Formula; System; Method; Remark; Result
In-Ga-Zn oxide (amorphous, 3:2:1 metal atomic ratio); no defects, quench #8; r2SCAN ΔSCF; "such values missed their lab check; a learned potential made the glass"; "change in the mean binding-energy difference O 1s less In 3d (relative to crystalline In2O3) 0.18 eV; change in the mean binding-energy difference O 1s less Ga 2p (relative to crystalline β-Ga2O3) -0.28 eV; change in the mean binding-energy difference O 1s less Zn 2p (relative to crystalline ZnO) -0.28 eV"
In2O3 in the amorphous state; no defects, quench #5; LAK ΔSCF on r2SCAN geometries; "such values missed their lab check; a learned potential made the glass"; change in the mean binding-energy difference O 1s less In 3d (relative to crystalline In2O3) -0.15 eV
amorphous In-Zn oxide (In:Zn = 5:1); defect-free; HSE06 ΔSCF on r2SCAN geometries; "such values missed their lab check; a learned potential made the glass"; "change in the mean binding-energy difference O 1s less In 3d (relative to crystalline In2O3, mean over 7 quenched samples) -0.16 eV; change in the mean binding-energy difference O 1s less In 3d (relative to crystalline In2O3, lowest of 7 quenched samples) -0.20 eV; change in the mean binding-energy difference O 1s less In 3d (relative to crystalline In2O3, highest of 7 quenched samples) -0.11 eV; scatter (1σ) of the change in the mean binding-energy difference O 1s less In 3d (over 7 quenched samples) 0.03 eV; change in the mean binding-energy difference O 1s less Zn 2p (relative to crystalline ZnO, mean over 7 quenched samples) -0.49 eV; change in the mean binding-energy difference O 1s less Zn 2p (relative to crystalline ZnO, lowest of 7 quenched samples) -0.60 eV"